First-principles data

Within r2SCAN, an In atom (bonded to 5 O; to 6 O without the defect; 2.34 Å from the defect) at an O vacancy holding two H (charge +2; as one H on metal and a hydroxyl; the missing O was bonded to 4 In; nearest metals In at 2.1 Å, In at 2.2 Å, In at 2.3 Å, In at 2.3 Å and In at 3.4 Å) in In-Ga-Zn oxide (amorphous, 10:1:1 metal atomic ratio) (remark: such values missed their lab check, which had only other elements; a learned potential made the glass) is found to have a quadrupole coupling C_Q of ¹¹⁵In of 270 MHz and a field-gradient asymmetry η of 0.50. An In atom (bonded to 6 O; 3.49 Å from the defect) at interstitial H (charge -1; as a hydroxyl; nearest metals Zn at 2.5 Å, Zn at 2.5 Å, Zn at 2.6 Å, Zn at 2.6 Å and In at 2.7 Å) in indium zinc oxide (amorphous, 1 In per 2 Zn) was studied in HSE06 on r2SCAN geometries (remark: such values missed their lab check, which had only other elements; a learned potential made the glass; it may ionize in a larger cell; metals trap two of the electrons, and in HSE06 such forms are almost never as stable as charge +1), where its quadrupole coupling C_Q of ¹¹⁵In equals 300 MHz.